First-principles data

Calculations on the (100) facet of ordered ZnS0.8Te0.2 in I-4 (thickness t = 17.4 Å) with r²SCAN yield a VBM depth below vacuum of 5.90 eV.
With HSE, we obtain for a (100) film of Ba2SrS3 (about 11 Å thick ({110} on the underlying cubic axes), with Ca for the outermost Ba) a VBM depth below vacuum of 4.85 eV.
With MGGAC, we obtain for the (010) facet of PtSc2Sn in P21/m (thickness t = 4.4 Å) a VBM depth below vacuum of 3.94 eV.
With N12-SX, we obtain for the (010) facet of AlGa2P2Sb in Cm (thickness t = 4.0 Å) a VBM depth below vacuum of 5.73 eV.
Calculations on the (100) facet of Ca2F8Rh in C2/m (thickness t = 9.0 Å) with r²SCAN yield a VBM depth below vacuum of 5.94 eV.
With HISS+SOC, we obtain for the (010) surface of Li2Ba2ZrS5 in C2/m (6.0 Å film) a VBM depth below vacuum of 5.28 eV.
With GAM, we obtain for the (100) facet of ordered Mg0.4Zn0.6S in I-4m2 (thickness t = 7.7 Å) a VBM depth below vacuum of 6.36 eV.
With GGA-PBEsol, we obtain for the (001) facet of F8Ni2Pt in C2/m (thickness t = 12.5 Å) (remark: not the ground state) a VBM depth below vacuum of 6.69 eV.